{"compound": "AuLa2Sb", "space_group": "Cmcm", "method": "r2SCAN+rVV10", "CIE L*": 69, "a*": 2, "CIELAB b* (+ yellow, − blue)": 2, "chroma in the CIE L*a*b* colour space": 2}
{"compound": "TlSr2Na2", "space_group": "I4/mmm", "method": "DFT-r2SCAN", "interband ε_2 at 0.5 eV": 67, "interband ε_2 at 0.75 eV": 30, "interband ε_2 at 1 eV": 21, "interband ε_2 at 1.25 eV": 11, "interband ε_2 at 1.5 eV": 7.5, "interband ε_2 at 2 eV": 4.6}